Simulation summary

1. TeSe3O in P1, -2% biaxial strain in the (010) plane: r2SCAN50 V/N 27.5 Å^3/atom
2. Mg2Cd3S3Se2 in R3m, biaxially strained by -3% in the (0001) plane: optB88-vdW V/N 25.1 Å^3/atom
3. SnBi4S7 in P-3m1, uniaxial [11-20] strain of -2.4%: rVV10 min. optical phonon freq. at Γ (imag. as negative) 17.69 cm-1
4. MgSn3O4 in Amm2: rVV10 min. optical phonon freq. at Γ (imag. as negative) 74.07 cm-1
5. AgInTe2 in I-42m, biaxially strained by -1% in the (110) plane: evGW0@r2SCAN calculated Eg 1.89 eV; vs expt.: unstrained AgInTe2 (chalcopyrite, I-42d): band gap = 0.95 eV
6. Ca2CdSbBi in Cmc21: r2SCAN+D4 V/N 30.1 Å^3/atom
7. CaPd2Ag4 in I4/mmm: r²SCAN bulk resistivity at room temperature 7.2 μΩ·cm
8. Hg2PdCu3 in P-3m1: PBEsol bulk modulus B 141 GPa
9. MgInAlO4 in R3m, uniaxial [0001] strain of +1%: PBEsol V/N 11.2 Å^3/atom
10. Zn4SSeTe2 in I-42m: Stillinger-Weber (force field) modulus of rigidity (Hill average) 32.88 GPa, Hill-averaged Young's modulus 87.02 GPa, C11 121.9 GPa, C12 73.36 GPa, C13 62.68 GPa, C33 103.7 GPa
11. Ba3NF3 in P21/m: PET-MAD-S 1.6 (machine-learned potential) modulus of rigidity (Hill average) 22.83 GPa, Hill-averaged Young's modulus 58.72 GPa, Poisson's ratio (Hill) 0.286, longitudinal sound velocity vl (polycrystalline) 3.907 km/s, transverse elastic wave velocity in the polycrystal 2.139 km/s, ΘD (elastic) 249.8 K
12. Rb3Br2Cl in Cmcm: r²SCAN density 3.149 g/cc, average nearest-neighbor distance 3.383 Å, unit-cell edge length a 14.14 Å, cell length b 8.140 Å, unit cell dimension c 8.277 Å, mean bond length between the Rb site and its 6 nearest neighbours 3.417 Å
13. As2S3 in C2/m: r2SCAN+D3(BJ) density 3.779 g/cc, average nearest-neighbor distance 2.313 Å, unit-cell edge length a 13.34 Å, cell length b 3.551 Å, unit cell dimension c 9.170 Å, angle between the a and c axes of the conventional cell 95.62 degrees; vs expt.: As2S3 (phase not stated): density = 3490 kg/m³
14. YLaIrZn in F-43m: PBEsol V/N 21.9 Å^3/atom
15. HfTiOS in P63mc: mBEEF formation energy per atom -1.78 eV atom⁻¹
16. YAlO3 in P21/m: mTASK electron effective mass 0.98 m₀